First-principles data

Compound & Space group & System & Method & Median free path of the heat carriers [nm] & Median group velocity of heat-carrying phonons [km s⁻¹] & Median lifetime of heat-carrying phonons [ps] \\
\hline
O6 Sr1 Te1 V1 & P$\bar{3}$1c & at 600 K & r2SCAN meta-GGA & 8.5 & 3.0 & 3.0 \\